Crystal, Symmetry, Case, Method, Remark, Result
Mg3SSe2, Immm, -, HSE06+BSE, -, refractive index at 589 nm including excitonic effects 2.668
Pt3Ni2Cu, P4/mmm, -, DFT (PBEsol), -, D(E) averaged from about 0.2 eV below to about 0.2 eV above EF 1.287 states/eV per atom; spin polarization near the Fermi level -37.49 %; G_VRH 93.94 GPa; modulus of elasticity (Hill average) 249.6 GPa; stiffness matrix element C11 395.2 GPa; stiffness matrix element C12 156.1 GPa
RbCsMgCl4, I4mm, -, DFT (PBEsol), doubtful, harmonic mean of the directional hole effective masses 2.634 mₑ
sodium hafnium oxide Na2Hf2O5, "C2/m, no. 12", "under uniaxial strain of +1.5% in the [100] direction, other dimensions fixed", DFT (PBEsol), without LO-TO splitting, highest-frequency Γ mode without LO–TO splitting 786 1/cm
intermetallic Mo5IrAl2, "P-4m2, no. 115", -, r2SCAN+SOC, -, volume per atom 15.0 Å³/atom
KRhSe2, R3m, -, DFT (PBEsol), -, volume per atom 22.4 Å³/atom
Cu2GeSSe2, "Cmc21, no. 36", "under biaxial strain of +2.4% in the (010) plane, other dimensions fixed", MACE-MPA-0 (machine-learned potential), -, lowest ω_opt(Γ) (< 0 if imaginary) 49.93 1/cm
lutetium niobium nitride Lu3NbN4, "Cmmm, no. 65", -, DFT (r2SCAN), -, E_form -1.85 eV per atom
intermetallic YLa2Al2, "Cmmm, no. 65", -, PET-MAD-S 1.6 (machine-learned potential), doubtful: it relaxed to a cell whose proportions differ from the given one's by over 8%, B0 41 GPa
InGa2P2As, "I-4m2, no. 119", under 1 GPa pressure, DFT (r2SCAN), -, lattice parameter a 3.985 Å; lattice constant c 17.03 Å; ρ_calc 4.804 g cm⁻³; ⟨dNN⟩ 2.413 Å; shortest bond length from In to its first coordination sphere 2.522 Å; distance from indium to the furthest atom in its first coordination sphere 2.522 Å
Rb2ZnGeSe4, "I-42m, no. 121", "under biaxial strain of -3% in the (100) plane, other dimensions fixed", DFT (PBEsol), -, strain energy 11.34 meV atom⁻¹; average in-plane stress (tensile positive) -2.376 GPa
intermetallic Mg3YAu4, "P4/mmm, no. 123", in the unit cell of Mg3YPd4, DFT (r2SCAN), -, ⟨dNN⟩ 2.793 Å; mean Au-site bond distance (CN = 14) 3.011 Å